First-principles data

Compound; Space group; Case; Method; Remark; Result
rhombohedral NbTi₂B₆; R3̄m; -; PBEsol; -; "electronic density of states near the Fermi level (within about 0.4 eV) 0.232 states/eV per atom; G_VRH 253.9 GPa; VRH Young's modulus 584.2 GPa; max. Γ phonon freq. (computed cell) 894.6 cm-1; energy relative to the composition-weighted average of TiB₂ and NbB₂ in their P6/mmm forms -16.50 meV/atom; polycrystalline Poisson's ratio ν (Hill average) 0.150"
cubic AlRu₃; Pm3̄n; -; r²SCAN; doubtful; electronic density of states near the Fermi level (within about 0.2 eV) 1.122 states/eV per atom
hcp zinc metal; -; +3.6% uniaxial strain along [11-20], other dimensions held; PBEsol; doubtful: the k-mesh, or the interpolation on it, may be too coarse; "mean distance to the closest neighbouring atom 2.661 angstrom; shortest Zn nearest-neighbour distance 2.661 angstrom; maximum first-shell bond length around zinc 2.808 angstrom"
tetragonal TaTiCN; P4/mmm; -; PBEsol; -; Debye temperature derived from elastic moduli 676.6 K